Calculated properties

| Formula | System | Functional | Remark | Result |
|---|---|---|---|---|
| an O dangling bond (backed by one Si) near the interface of SiO2 on Si0.5Ge0.5(001) strained to Si | 5.3 Å into the amorphous SiO2 from interface 1, total charge 0, reaction: O-H + H′2 → O-H′ + HH′ | DFT (r2SCAN) | one path at one site in one model; the products have a lower arrangement; the same calculation in HSE06 missed its lab check | reverse barrier 2.81 eV |
| hydroxylated rutile SnO<sub>2</sub>(110) with terminal OH at 4.7 nm⁻² and bridging OH at 4.7 nm⁻² | reaction O-In(acac)2* + H2O → O-In(OH)(acac)* + Hacac (co-reactant's ligand exchange; following O-H* + In(acac)3 → O-In(acac)2* + Hacac; the grafted In is bonded to one O and one OH of the surface), lateral cell area of 1.29 nm² | r²SCAN+rVV10 | this method missed its lab check on barriers; a higher saddle may lie on the way; other bonds change too; sensitive to the slab's thickness | reverse barrier height with respect to the products in their adsorbed state 0.53 eV; energetic span of the reaction path, desorption included (largest rise from any state to a later one) 1.37 eV |
| OH-terminated a-SiO<sub>2</sub>, 4.1 OH/nm² | etch step (*O)2Si(OH)2 + H2O(g) → (*O)Si(OH)3 + *OH (H2O breaking the Si-O back bond), four-coordinate silicon site, initial bond distances to oxygen 1.60, 1.63, 1.64 and 1.64 Å, 1.45 nm² cell | ωB97M-V//r²SCAN+rVV10 | r2SCAN+rVV10 missed its lab check on barriers; a higher saddle may lie on the way; one patch of a glass that a learned potential made; one site of one small amorphous model; the surface is metastable, as it has a lower form | reverse barrier 1.04 eV |
| C adatom dangling bond above a second-layer C, backed by three Si, near the nitrided SiO<sub>2</sub>/4H-SiC interface on the polar faces | 0.5 Å into the amorphous SiO2 from interface 1, the Si face, (0001), of 4H-SiC against nitrided SiO2, total charge +1, reaction: C-H → bare C + H in a nearby bond | hybrid DFT (HSE06) | one path at one site in one model; a route with other bond changes is lower; the bonds that change differ from those named; an end point may not be fully relaxed; more than one step, with one saddle converged; the path dips below its end; this method missed its lab check | reverse barrier 0.47 eV |
| bare bixbyite-type In<sub>2</sub>O<sub>3</sub>(111) | ligand transfer O* + COF2 → O-COF* + F*, which hands F to a top In atom (originally bonded to 5 O), A = 1.78 nm² per surface cell | HSE06-D3(BJ)//r²SCAN+rVV10 | not checked against measurements; a barrierless path may exist; a higher saddle may lie on the way; the saddle covers only a later part of the step; the saddle covers only part of the step | reverse barrier 0.04 eV |
| (0001) surface of β-Si<sub>3</sub>N<sub>4</sub> covered with NH<sub>2</sub> (6.0 nm⁻²) and NH (6.0 nm⁻²) | reaction N-H* + SiMe2Cl2 → N-SiMe2Cl* + HCl (first ligand exchange), lateral cell size 1.50 nm² | RPBE//r²SCAN+rVV10 | r2SCAN+rVV10 missed its lab check on barriers; other bonds change too | back-reaction barrier from the surface-bound products 1.22 eV; overall barrier for reaction and desorption, taken as the largest uphill energy difference from any earlier to any later state 1.43 eV |
| a Ge dangling bond (backed by three Si) near the interface of SiO2 on relaxed Si0.75Ge0.25(001) | 0.5 Å into the Si0.75Ge0.25 from interface 2, total charge 0, reaction: Ge• + NH3 → Ge-NH2 + H | HISS | one path at one site in one model; the bonds that change differ from those named; the released atom ends up bonded, not free; an end point may not be fully relaxed; the products have a lower arrangement; not checked against measurements | reverse barrier 0.47 eV |
| bare Pt(111) | reaction O2 → O* + O* (dissociative adsorption), 1.07 nm² cell | r²SCAN+rVV10 | this method missed its lab check on barriers | reverse barrier 0.57 eV |
| a Ga dangling bond (backed by three N) near the interface of SiO2 on GaN(1-100) | 0.7 Å into the GaN from interface 1, total charge +1, reaction: Ga-H + H on an anion → bare Ga + H2 | DFT (r2SCAN) | one path at one site in one model; the H2 is bound to the site; the end is hardly a minimum; not checked against measurements | reverse barrier 0.03 eV; total-energy change from initial to final state 0.19 eV |
| regular Ge–Ge linkage near the (001) Ge/GeO<sub>2</sub> interface (model #2) | 0.0 Å into the Ge from interface 1, total charge 0, reaction: Ge-Ge + HF → Ge-F + H-Ge | RPBE | one path at one site in one model; may include a change elsewhere in the stack; the products have a lower arrangement; not checked against measurements | reverse barrier 1.05 eV; total-energy change from initial to final state 0.71 eV |
| Si(001)/SiO<sub>2</sub> interface | Si dangling bond (backed by three Si, a model of the Pb1 centre) near the interface, 0.6 Å into the Si from interface 2, total charge 0, reaction: Si-H + H2S → Si-SH + H2 | r²SCAN+rVV10 | one path at one site in one model; not checked against measurements | reverse barrier 1.86 eV |
| adsorbate-free wurtzite-type ZnO(10-10) | etch step SF4(g) → F (on 2 Zn) + SF3 (on 1 O) (SF4 breaking its S-F bond), 1.34 nm² slab model | r²SCAN+rVV10 | not checked against measurements; a barrierless path may exist; the path starts from an adduct; the saddle covers only a later part of the step; the saddle covers only part of the step | reverse barrier 0.06 eV |
| InAs(111)B-2×2 free of foreign adsorbates | reaction Ga(CH3)3(g) → Ga(CH3)2* + CH3* (dissociative adsorption) at two atoms of one trimer (bare As and bare As), lateral cell area of 1.92 nm² | rev-vdW-DF2//r²SCAN+rVV10 | r2SCAN+rVV10 missed its lab check on barriers; other bonds change too | reverse barrier 0.59 eV |
| Ge(100) 2×1 with both atoms of every dimer bearing one F | etch step (*Ge)GeF3 + Br(g) → *Ge• + GeBrF3(g) (Br• breaking the last Ge-Ge back bond; once the site has reacted with 2 F2), A = 1.28 nm² per surface cell | RPBE//r²SCAN+rVV10 | r2SCAN+rVV10 missed its lab check on barriers; a barrierless path may exist; any barrier to the etchant's arrival is left out; its electronic state is in doubt; other bonds change too; semilocal DFT tends to lower or remove radicals' barriers; the saddle covers only a later part of the step; the saddle covers only part of the step | energy barrier of the back reaction from the adsorbed products 0.79 eV |
| uncovered monoclinic ZrO<sub>2</sub> (001) | etch step Br2(g) → Br (on 1 O) + Br (on 2 Zr), with the surface's O-Zr and Zr-O formed, and O-Zr and Zr-O parted (Br2 breaking its Br-Br bond), A = 1.07 nm² per surface cell | r²SCAN+rVV10 | not checked against measurements; a higher saddle may lie on the way; the saddle covers only a later part of the step; the saddle covers only part of the step; the saddle may be that of another motion; the surface is metastable, as it has a lower form | reverse barrier 0.21 eV |
| regular Hf-O bond near the a-HfO<sub>2</sub>/a-SiO<sub>2</sub> interface | 2.1 Å into the amorphous HfO2 from interface 1, total charge 0, reaction: among the atoms of Hf-O + NH3, a step that breaks Hf-O, Hf-O, Hf-O, Hf-O, Hf-O, Hf-O, Hf-O and N-H and forms Hf-O, Hf-N, Hf-O and O-H | RPBE | one path at one site in one model; a more direct path may be much lower; an end point may not be fully relaxed; the climb out of an intermediate well exceeds this barrier; more than one step, with one saddle converged; not checked against measurements | reverse barrier 0.02 eV |
| a Si dangling bond (backed by three Si) near the interface of Al2O3 on Si(001) | 0.9 Å into the Si from interface 1, the upper (001) face of Si against Al2O3, total charge 0, reaction: Si-H → bare Si + H on a nearby anion | hybrid DFT (HSE06) | one path at one site in one model; the atom ends bonded to another, not bare; this method missed its lab check | reverse barrier 0.70 eV; total-energy change from initial to final state -0.02 eV |
| threefold-coordinated As with a dangling bond (bonded to one Al, one Ga and one In) near the interface of Al<sub>2</sub>O<sub>3</sub> on As-terminated (001) In<sub>0.5</sub>Ga<sub>0.5</sub>As | 1.0 Å into the In0.5Ga0.5As from interface 2, the lower As-terminated (001) face of In0.5Ga0.5As against Al2O3, total charge 0, reaction: As• + H2O → As-OH + H | HISS | one path at one site in one model; the dangling bond's spin starts on another atom; a route with other bond changes is lower; the released atom ends up bonded, not free; an end point may not be fully relaxed; the climb out of an intermediate well exceeds this barrier; more than one step, with one saddle converged; HSE06 and r2SCAN have different tops; not checked against measurements | reverse barrier 0.08 eV |
| silicon dangling bond back-bonded to three silicon atoms near the interface of HfO<sub>2</sub> with Si(001) | 0.7 Å into the Si from interface 2, the lower (001) face of Si against HfO2, total charge 0, reaction: Si-H + NH3 → Si-NH2 + H2 | DFT (r2SCAN) | one path at one site in one model; an end point may not be fully relaxed; more than one step, with one saddle converged; the products have a lower arrangement; not checked against measurements | reverse barrier 1.13 eV |
| (110) face of GaP with no preadsorbed species | etch step *GaCl2 + Cl2(g) → *GaCl2-Cl + Cl (on 1 P), where Cl is shared with Ga (Cl2 splitting its Cl-Cl bond; once the site has reacted with 2 Cl2), 1.25 nm² slab model | HSE06-D3(BJ)//r²SCAN+rVV10 | not checked against measurements; a barrierless path may exist; a higher saddle may lie on the way; a lower path may exist; the molecule first splits at other atoms; the saddle covers only a later part of the step; the saddle covers only part of the step | reverse barrier 0.01 eV |
| clean Ge(001)-2x1 | reaction SiH2Cl2(g) → SiHCl2* + H* (dissociative adsorption; SiHCl2 goes to the B atom and H to the Ge atom) at the two atoms of one dimer (bare Ge and bare B), lateral cell area of 2.56 nm² | HSE06-D3(BJ)//r²SCAN+rVV10 | r2SCAN+rVV10 missed its lab check on barriers; a higher saddle may lie on the way; one fragment hasn't reached its own site; other bonds change too; the saddle covers only a later part of the step; the saddle covers only part of the step | reverse barrier 1.00 eV |
| amorphous Si2N2O with 1.7 NH2, 3.4 OH and 3.4 NH per nm² | etch step (*N)(*O)2Si(NH2) + HF(g) + HF(g) → (*N)(*O)2SiF + HF(g) + NH3(g) (HF replacing NH2, with a second HF as the proton's relay), at the Si that starts bonded to O at 1.63, O at 1.64, N at 1.71 and N at 1.72 Å, whose 1.71 Å bond breaks, 1.18 nm² cell | RPBE//r²SCAN+rVV10 | r2SCAN+rVV10 missed its lab check on barriers; a higher saddle may lie on the way; its edge-sharing tetrahedra may be unusually reactive; one patch of a glass that a learned potential made; one site of one small amorphous model; the saddle covers only a later part of the step; the saddle covers only part of the step; the surface is metastable, as it has a lower form | energy barrier for the back reaction from the adsorbed product complex 0.94 eV |